DFT results

Formula; Space group; Case; Functional; Remark; Theoretical band gap [eV]; experiment
YZnP; P-6m2, #187; -; HISS; -; 0.0; -
BeZn2S3; P3m1, #156; at 1 GPa; HSE06 hybrid DFT; -; 4.0; -
CsKPdCl4; Pmmm, #47; -3% biaxial strain in the (001) plane; HSE06 hybrid DFT; -; 3.2; -
PdAuNiSn2; P3m1, #156; +1% biaxial strain in the (10-10) plane, other dimensions held; optB88-vdW; -; 0.0; -
Mn3HgTe4; R3m, #160; -; DFT-LDA; not the ground state; 0.2; -
Cd2HgSe3; Cc, #9; +0.75% biaxial strain in the (001) plane; r2SCAN meta-GGA; -; 0.4; -
HfPdGeSi; Pmn21, #31; -; HSE06 hybrid DFT; -; 0.0; -
Pd3Mg; I4/mmm; -; HSE12s; -; 0.0; -
Hg3As2I2; C2/m; at 2 GPa; r2SCAN+D3(BJ); -; 0.0; -
ordered Cd0.5Hg0.5C2N2Se1.5S0.5; P1, #1; -; HSE06 hybrid DFT; -; 3.3; -
LiBeN; P63/mmc, #194; -; DD-RSH-CAM; -; 5.5; -
AuSn; Cmcm, #63; -; HISS; -; 0.0; AuSn (B8_1, P63/mmc): band gap 0 eV (a metal, no gap)
Ti4PtCu; P4/mmm; -; BEEF-vdW; -; 0.0; -
ordered In0.25Ga0.75P0.25Sb0.5As0.25; Pmm2, #25; -2% uniaxial strain along [001]; HSE06 hybrid DFT; -; 0.5; -
beryllium telluride; P42/mnm, #136; -; HISS+SOC; -; 2.6; BeTe (zinc blende, F-43m): band gap 2.8 eV (300 K, indirect, optical reflection)
HfSnO4; I-4m2, #119; +1.6% biaxial strain in the (110) plane; GLLB-SC; -; 5.7; -